First-principles data

The neutral point defect Mg_Si (site 1 of 2) in orthorhombic MgSiO3 (magnesium metasilicate) (space group Imm2, no. 44) (relative to the pure elements, supercell of 30 atoms) was studied in r2SCAN+rVV10 (remark: doubtful: it includes the strain energy of another functional's geometry), where its ΔEf equals 5.5 eV.

Within r2SCAN+rVV10, the neutral point defect O_i in trigonal HfTaNbC3 (space group P3m1, no. 156) (relative to the pure elements, supercell of 48 atoms) is found to have a ΔEf of 0.5 eV.

A neutral Sr vacancy (site 2 of 2) in Sr2CaSnTe4 (space group P2/m) (32-atom cell, from the pure elements) was studied in hybrid DFT (HSE06) (remark: doubtful: it includes the strain energy of another functional's geometry), where its ΔEf equals 5.9 eV.

Within HSE06+D3(BJ), the neutral point defect Vac_F (site 2 of 2) in monoclinic SnI2O6F2 (space group P2_1, no. 4) (relative to the pure elements, supercell of 44 atoms) (remark: doubtful: it includes the strain energy of another functional's geometry) is found to have a ΔEf of 4.6 eV.

The neutral point defect Vac_Ga in rhombohedral Sc4RuCu2Ga (space group R-3m, no. 166) (relative to the pure elements, supercell of 32 atoms) was studied in r2SCAN+SOC, where its ΔEf equals 2.2 eV.

Within DFT (r2SCAN), the neutral point defect Vac_Cu (site 3 of 3) in orthorhombic PtCu5Zn6 (space group Immm, no. 71) (relative to the pure elements, supercell of 36 atoms) (remark: doubtful: it relaxed to a cell whose proportions differ from the given one's by over 8%) is found to have a ΔEf of 0.5 eV.

Within DFT (r2SCAN), the neutral point defect Ag_Co in tetragonal Co4AgSe8 (space group I-4m2, no. 119) (relative to the pure elements, supercell of 26 atoms) is found to have a ΔEf of 1.5 eV.

The neutral point defect Vac_Al (site 2 of 3) in triclinic InAl3B2P6 (space group P1, no. 1) (relative to the pure elements, supercell of 24 atoms) was studied in vdW-DF2 (remark: doubtful: the cell, or its vacuum, may be too small for this result), where its ΔEf equals 3.3 eV.

The neutral point defect Cu_i in orthorhombic CuAsSe2 (space group Pnma, no. 62) (relative to the pure elements, supercell of 32 atoms) was studied in PET-MAD-S 1.6+D3(BJ) (machine-learned potential), where its ΔEf equals 0.7 eV.

Within r2SCAN+rVV10, the neutral point defect Mn_Hf in cubic MnHfF6 (space group Fm-3m, no. 225) (relative to the pure elements, supercell of 32 atoms) is found to have a ΔEf of 6.9 eV.

The neutral point defect In_Cu in tetragonal YCuIn5 (space group P4/mmm, no. 123) (relative to the pure elements, supercell of 28 atoms) was studied in hybrid DFT (HSE06) (remark: doubtful: it includes the strain energy of another functional's geometry), where its ΔEf equals 1.2 eV.

Within DFT (PBEsol), a neutral Nb-on-Te antisite in Rb3NbSe3Te (space group R3m) (32-atom cell, from the pure elements) is found to have a ΔEf of 7.5 eV.